{"formula": "Ta₃Ti₂W₃", "sg": "Immm, orthorhombic", "case": "-0.8% [001] uniaxial strain", "xc": "r²SCAN", "lattice constant a [Å]": 3.244, "lattice constant b [Å]": 4.547, "lattice constant c [Å]": 18.23, "density [g/cm³]": 14.70, "mean distance to the nearest neighbour [Å]": 2.732, "shortest distance from W to its first shell of neighbours [Å]": 2.672}
{"formula": "TiSn₃SSe₇", "sg": "P3m1, trigonal", "xc": "r²SCAN+D3(BJ)-ATM+SOC", "volume [Å³/atom]": 25}
{"formula": "Cd₂ZnS₂Te", "sg": "P3m1, trigonal", "xc": "Stillinger-Weber (force field)", "elastic constant C44 [GPa]": 29.49, "Poisson's ratio (Hill average)": 0.293, "longitudinal speed of sound in a polycrystal [km/s]": 4.645, "transverse speed of sound in a polycrystal [km/s]": 2.514, "elastic Debye temperature [K]": 282.9}
{"formula": "L21 NbCo₂Al", "case": "-1% [001] uniaxial strain", "xc": "PBEsol+DMFT", "largest lasting moment of a d shell in the paramagnet [μB]": 0.538, "largest instantaneous moment of a d shell [μB]": 1.706, "mass enhancement of the quasiparticles": 1.975}
{"formula": "NiAlSn", "sg": "I4mm, tetragonal", "xc": "r²SCAN", "energy of formation [eV/atom]": 0.0}
{"formula": "TiTa₂Mo₆", "sg": "P3̄1m, trigonal", "xc": "EAM (force field)", "elastic constant C44 [GPa]": 90.60, "Poisson's ratio (Hill average)": 0.309, "longitudinal speed of sound in a polycrystal [km/s]": 5.628, "transverse speed of sound in a polycrystal [km/s]": 2.958, "elastic Debye temperature [K]": 388.5}
{"formula": "Mg₂Cd₂S₃Se", "sg": "R3m, rhombohedral", "xc": "PET-OMat-S (machine-learned potential)", "shear modulus (Hill average) [GPa]": 17.49, "Young's modulus (Hill average) [GPa]": 47.09, "elastic constant C11 [GPa]": 79.53, "elastic constant C12 [GPa]": 39.34, "elastic constant C13 [GPa]": 34.13, "elastic constant C33 [GPa]": 84.80}
{"formula": "Zn₂Ti₂SnO₈", "sg": "C2/m, monoclinic", "xc": "LC-ωPBE", "volume [Å³/atom]": 11}
{"formula": "Cu2ZnSiS2Se2", "sg": "Fmm2", "case": "at 12 GPa", "xc": "revM06", "calculated band gap [eV]": 4.2}
{"formula": "ordered Hf₂.₅Zr₀.₅Se₄", "sg": "P1, triclinic", "case": "+0.5% [001] uniaxial strain", "xc": "PET-MAD-S 1.6 (machine-learned potential)", "volume [Å³/atom]": 22}
{"formula": "Ta₂Ni₁₂Si₇", "sg": "P3̄, trigonal", "xc": "vdW-DF-cx", "density of states within about 0.4 eV of the Fermi level [states/eV per atom]": 0.580}
{"formula": "NbPd₂Au", "sg": "R3̄m, rhombohedral", "xc": "LAK", "remark": "doubtful: it includes the strain energy of another functional's geometry", "energy of formation [eV/atom]": -0.1}